According to r2SCAN+rVV10, a C atom (bonded to 3 H and Al) of intact adsorbed AlMe on hydroxylated α-cristobalite SiO2(101) (single silanols, 4.9 OH/nm²) (surface coverage 0.61 nm⁻²) has a C-H bond distance of 1.10 Å, a C-Al bond distance of 2.00 Å and a vertical distance above the highest heavy atom of the adsorbate-free surface of 2.2 Å.